DFT results

With PET-MAD-S 1.6 (machine-learned potential), we obtain for Zr2CN(10-10) (P-3m1) (film 8.4 angstroms in thickness) a surface energy of 2.55 J/m2.
With r2SCAN, we obtain for HfTa2C3(001) (I4/mmm) (film 20.2 angstroms in thickness) a surface energy of 1.73 J/m2.
With r2SCAN, we obtain for the (110) surface of PtNi4Al5 (P4/mmm) (6.1 Å film) a density of states within about 0.2 eV of the Fermi level of 0.460 states/eV per atom.
Calculations on a neutral molybdenum monovacancy (next to 6 Se) in a sheet of Mo4Se7S (cell size N_atoms = 36) with PBE (remark: doubtful) yield a net spin moment of the cell of 2.025 μB.
Calculations on Bi substituting for Zn (site 2 of 4) in MgZn4SSe4 (R3m) (1 in 12) with r2SCAN+D3(BJ) yield a net spin moment of the cell of 1 μB and a largest spin moment on one atom of 0.235 μB.
Calculations on iron substituting for nickel in H2NiO2 (P-3m1) (1 out of 9) with LDA+U yield a theoretical gap between filled and empty levels of 1.260 eV.
With PET-OMAD-S (machine-learned potential), we obtain for Na2AgSn(10-10) (P6_3/mmc) (film 8.4 angstroms in thickness) a surface energy of 0.64 J/m2.
With PBE, we obtain for Lu substituting for Y in LaYAl2O6 (R32) (1 in 4) a theoretical widest gap near the Fermi level of 4.631 eV and a theoretical gap between filled and empty levels of 4.631 eV.
Calculations on the (100) surface of Si5CGe4 (Imm2) (3.7 Å film) with PBE (remark: doubtful: it includes the strain energy of another functional's geometry) yield a surface energy of 0.80 J/m2.
With PBEsol, we obtain for Ti2Pt2GeSi(11-20) (R3m) (film 6.2 angstroms in thickness) a work function of 4.32 eV.
With PBEsol, we obtain for Heusler CrFe2Al(110) (film 4.0 angstroms in thickness) (remark: doubtful) a density of states within about 0.2 eV of the Fermi level of 1.175 states/eV per atom, a spin polarisation near the Fermi level of -4.71 % and a largest spin moment on one atom of 1.425 μB.
Calculations on HfZrN2 (I4_1/amd) with PBE yield a theoretical band gap of 0.00 eV.
Calculations on wurtzite SiC(10-10) (5.3 Å film with H-terminated surfaces) with LDA yield a theoretical band gap of 3.29 eV. When bulk SiC (2H, P63mc) is measured, the band gap is 3.2 eV.
Calculations on SrEuSiGe3 (Imm2) with r2SCAN (remark: doubtful: it includes the strain energy of another functional's geometry) yield an energy of mixing from SrEuGe4 and SrEuSi4 in the I-4m2 structure of 5.041 meV/atom.
Calculations on Ba4S3O (Pm-3m) with LDA (remark: doubtful: it includes the strain energy of another functional's geometry) yield an energy of mixing from BaO and BaS in the Fm-3m structure of 148.5 meV/atom.
Calculations on Hf3Zr2N5 (R-3m) with MACE-MPA-0 (machine-learned potential) yield a bulk modulus of 263 GPa.
Calculations on the (010) surface of TiSi (Cmmm) (12.5 Å film) with PW91 (remark: doubtful: it includes the strain energy of another functional's geometry) yield a surface energy of 1.10 J/m2.
With r2SCAN, we obtain for the (100) surface of Fe2Ni3 (C2/m) (10.6 Å film) a work function of 4.36 eV.
Calculations on phosphorus substituting for tellurium (site 2 of 4) in a sheet of BiSbSeTe2 (1 out of 8) with PBE+D3(BJ) (remark: doubtful: it includes the strain energy of another functional's geometry) yield a substitution energy of 1.41 eV.
With LAK, we obtain for LiSbS2 (C2/c) (remark: doubtful: it includes the strain energy of another functional's geometry) an energy of formation of -0.73 eV/atom.
With LDA (VWN), we obtain for NiCu (Pm-3m) a density of states within about 0.4 eV of the Fermi level of 0.995 states/eV per atom, a spin polarisation near the Fermi level of -13.87 % and a largest spin moment on one atom of 0.102 μB.
Calculations on MgZn3CdO5 (Cm) with PBEsol yield a mean distance from Zn to its 4 nearest neighbours of 1.975 Å and a mean distance from Cd to its 4 nearest neighbours of 2.178 Å.
With rev-vdW-DF2, we obtain for MoSeTe (P-3m1) a lattice constant a of 3.418 Å, a lattice constant c of 13.56 Å, a density of 7.324 g/cm³, a mean distance to the nearest neighbour of 2.610 Å and a mean spacing of the layers of 6.778 Å.
With PBEsol, we obtain for SrCu2Ga(11-20) (R-3m) (film 8.4 angstroms in thickness) a theoretical band gap of 0.00 eV.